Calculated properties

Compound & Symmetry & Case & Functional & Remark & Result \\
\hline
intermetallic Ni$_{5}$Al$_{3}$ & Cmmm, orthorhombic & 0.2 atomic percent excess aluminum, in the setting with a shorter than b & PBEsol + transition-state theory with r²SCAN vibrations & the same calculation in r2SCAN missed its lab check on diffusion in compounds; a lower path may exist & local Arrhenius slope at 300 °C, as an activation energy, of the net-transport (not tracer) diffusivity of Ni in the b direction 2.24 eV; log₁₀ of the b-axis Ni diffusivity for net mass transport (not the tracer diffusivity) in cm²/s at 100 °C -32.6; log₁₀ of the b-axis Ni diffusivity for net mass transport (not the tracer diffusivity) in cm²/s at 300 °C -22.0; log₁₀ of the b-axis Ni diffusivity for net mass transport (not the tracer diffusivity) in cm²/s at 400 °C -19.1 \\
low-density amorphous InGaZnO$_{4}$ (5.24 g/cm³) & - & O atom (bonded to 1 Ga and 2 Zn at 1.80 to 1.92 Å), melt-quench model no. 8, without defects & LAK on r²SCAN geometries & such values missed their lab check; a learned potential made the glass & ¹⁷O C_Q -4.05 MHz \\